- Li3PS4 (Pmn21): DFT-r2SCAN Fröhlich α (electrons) 1.79, electron polaron binding energy 102 meV, polaron mass for electrons 1.6 mₑ, Fröhlich electron-phonon coupling parameter for holes 1.98, hole polaron binding energy 112 meV, polaronic hole mass 2.2 mₑ
- CaSn2O5 (P-1, no. 2): DFT-r2SCAN Fröhlich α (electrons) 1.72, electron polaron binding energy 101 meV, polaron mass for electrons 0.46 mₑ, average LO phonon energy 57 meV
- ordered In0.5Ga0.5Se0.5S0.5 (P-3m1, no. 164): r²SCAN+rVV10 and r²SCAN Fröhlich α (electrons) 0.306, electron polaron binding energy 10 meV, polaron mass for electrons 0.16 mₑ, Fröhlich electron-phonon coupling parameter for holes 0.638, hole polaron binding energy 22 meV, polaronic hole mass 0.42 mₑ
- Cd2OS (Cmc2_1, no. 36): DFT-r2SCAN Fröhlich α (electrons) 0.530, electron polaron binding energy 22 meV, polaron mass for electrons 0.13 mₑ, Fröhlich electron-phonon coupling parameter for holes 1.71, hole polaron binding energy 72 meV, polaronic hole mass 1.3 mₑ